Calculated properties

Compound; Symmetry; Case; Theory; Result
ordered CdSe0.2S0.8; #4; start: r²SCAN, carriers: electrons; G₀W₀@r2SCAN, with spin-orbit coupling where it matters, at 300 K; m*_DOS (electrons, G0W0) 0.15 m0
Er2GeSi2; #71; -; DFT-r2SCAN; r2SCAN electron-phonon resistivity at 300 K in the lowest-resistivity direction 17.18 μΩ·cm
CuCd2GaTe4; I-42m; (102) surface; r2SCAN+rVV10; surface energy σ 0.4 J/m2
Ga4SnSb2Te; #82; temperature: 600, bands: hse06, carriers: electrons, doping: 19; perturbation theory (r2SCAN); clamped-ion permittivity ε∞ used for AMSET transport calculations 15.9
α-trilithium hexahydroaluminate; -; temperature: 300; DFT-HSE06; c-axis lattice thermal conductivity at 300 K from the Boltzmann transport equation with HSE06 6.16 W/(m·K)
chalcopyrite ZnGeP2; I-42d; -; DFT-r2SCAN; "electron-phonon coupling strength calculated with r2SCAN at a hole concentration of 0.1 per atom 0.32; logarithmic average phonon frequency ω_log at 0.1 holes per atom in r2SCAN 19.3 meV; r2SCAN superconducting transition temperature from anisotropic theory with 0.1 holes per atom 0.2 K; superconducting critical temperature Tc at a hole concentration of 0.1 per atom in r2SCAN 0.2 K"
Ta2AsO6F; Imma; -; DFT-r2SCAN; enthalpy of formation -2.4 eV/atom
Pr2Co2GaC; #71; -; r2SCAN, with independent particles; "extinction coefficient κ of the film at a wavelength of 193 nm 1.92; film refractive index at 193 nm 1.38; thickness giving an optical density (OD) of 3 at a wavelength of 193 nm 57 nm"
Ti3AlC; Pm-3m; -; G₀W₀@r2SCAN; "G0W0 electron lifetime at 2 eV 2.8 fs; single-shot GW inelastic MFP of excited electrons at 2 eV 0.5 nm; single-shot GW inelastic MFP of excited electrons at 5 eV 0.5 nm; hot-hole lifetime at 2 eV (G0W0) 6.3 fs; hole IMFP at 2 eV (G0W0) 1.1 nm"
Ta2NbC2; C2/c; (131) surface; DFT-r2SCAN; work function φ 3.8 eV
RaMg2(AsO4)2; #148; -; DFT-r2SCAN; lattice thermal conductivity along the most conductive direction at 300 K (BTE, r2SCAN) 4.44 W/(m·K)
CaMnO3; Pnma; -; r2SCAN+U+rVV10; total magnetic moment per atom 0.0 μ_B/atom
TlVS2; #38; -; DFT-r2SCAN; "crystal density 6.69 g/cm3; decomposition energy (negative if stable) 88 meV atom⁻¹; atomization energy per atom 4.03 eV/atom; total density of states (TDOS) at EF 0.43 per eV per atom"
ScIn2Se4; #166; -; DFT-r2SCAN; "r2SCAN square-wire resistivity ρ (w = 8 nm, T = 300 K, any SOC correction included) 324.6 μΩ·cm; Drude relaxation time at 300 K 3.28 fs; phonon-limited resistivity at 77 K from the Ziman formula (r2SCAN, including any spin-orbit correction) 70.21 μΩ·cm; r2SCAN plasma frequency 2.18 eV; phonon-limited TCR at 300 K (r2SCAN, including any SOC correction) 0.341 % per K; maximum-to-minimum directional resistivity ratio from r2SCAN with any spin-orbit coupling correction 1.29"
ordered Mg0.5Cd0.5O; #33; -; DFT-HSE06; total magnetic moment per atom 0.0 μ_B/atom
Pd3S2; #155; -; Meep, on r2SCAN; "wire-grid polarizer extinction ratio at 248 nm 17.1 dB; WGP transmittance at 248 nm 49 %"
Sr2Ge3O8; #12; -; r2SCAN+rVV10; total magnetic moment per atom 0.0 μ_B/atom
Ba3P6O6N8; #147; -; a calculation of effective masses (r2SCAN on HSE06's structure, without spin-orbit coupling); "energy separation between the CBM and the opposite-spin conduction band edge 0.00 eV; CB to CB+1 separation ΔE at the CBM k-point 0.70 eV; smallest separation ΔE_min to the next band for near-edge hole states 0.80 eV; mh* along the lightest direction 0.91 m0; energy separation between the VBM and the opposite-spin valence band edge 0.00 eV; energy separation between the highest and second-highest valence bands at the VBM k-point 1.01 eV"
Ti2V(PO4)3; #63; -; r2SCAN+U; volume per atom 11 Å³ per atom
MgPt5P; P4/mmm; (001) surface; DFT-r2SCAN; surface energy σ 1.4 J/m2
HfSnO4; #13; -; DFT-HSE06; calculated lowest direct bandgap 5.25 eV
MnCoGa; #156; -; r2SCAN, from the optical spectrum; intraband plasma energy ħω_p 2.53 eV
Ag2CdSiSe2S2; #5; -; DFT-r2SCAN; "modulus of elasticity in shear 16 GPa; elastic modulus (E) 43 GPa"
Mg3CdSe4; Pmn21; -; r2SCAN+rVV10; calculated band gap 2.7 eV